First-principles data

Mo(N(CH3)2)4 adsorbed on Mo(110) precovered with 9.1 O per nm², slab cell with a surface area of 1.75 nm² by rev-vdW-DF2 -> shortest bond from adsorbate Mo to surface Mo 2.74 Å, shortest bond from adsorbate N to surface Mo 2.18 Å, shortest bond from adsorbate H to surface Mo 2.17 Å, longest Mo-N bond length within the adsorbate 2.13 Å, longest C-N bond length within the adsorbate 1.49 Å